Simulation summary

Crystal, Symmetry, Method, Calculated band gap [eV]
Ge2Si, P3m1, GGA-PBE, 0.48